{"compound": "CaLaNi₂As₂", "space_group": "P3̄m1, trigonal", "method": "PET-OMat-S (machine-learned potential)", "min. optical phonon freq. at Γ (imag. as negative) [cm-1]": 81.05}
{"compound": "InGa₂N₂As", "space_group": "P3m1, trigonal", "system": "biaxial ε∥ = +1.2%, (101̄0) plane", "method": "r2SCAN", "cell parameter along the c axis [angstrom]": 8.953, "density ρ [g/cc]": 5.994, "average nearest-neighbor distance [angstrom]": 2.051, "shortest N nearest-neighbour distance [angstrom]": 1.939, "longest N–X distance (X = first-shell neighbor) [angstrom]": 2.190, "(101̄0) out-of-plane strain [%]": -0.899}
{"compound": "Ga₄AlPSb₄", "space_group": "R3m, rhombohedral", "method": "PBEsol", "near-Fermi-level density of states (DOS, window half-width ≈ 0.2 eV) [states/eV per atom]": 0.039}
{"compound": "TaS2", "space_group": "R-3m", "system": "-2.4% biaxial strain in the (0001) plane, other dimensions held", "method": "r²SCAN+D3(BJ)", "average nearest-neighbor distance [angstrom]": 2.449, "shortest S nearest-neighbour distance [angstrom]": 2.449, "longest S–X distance (X = first-shell neighbor) [angstrom]": 2.449}
{"compound": "ordered Ba₀.₅Ca₀.₅Te", "space_group": "P6₃/mmc, hexagonal", "method": "r2SCAN", "atomic volume [Å3/atom]": 38}
{"compound": "RbHg₄P₂Bi", "space_group": "R3̄m, rhombohedral", "method": "optB86b-vdW", "remark": "doubtful: it includes the strain energy of another functional's geometry", "formation energy [eV per atom]": 0.0}
{"compound": "In4Al4SbAs7", "space_group": "R3m", "method": "r2SCAN", "formation energy [eV per atom]": -0.4}
{"compound": "RbLuTe₂", "space_group": "P6₃/mmc, hexagonal", "method": "r2SCAN", "density ρ [g/cc]": 5.884, "average nearest-neighbor distance [angstrom]": 3.207, "cell length a [angstrom]": 4.443, "cell parameter along the c axis [angstrom]": 17.02, "⟨dNN⟩ (Lu site, 6-fold coordination) [angstrom]": 3.062}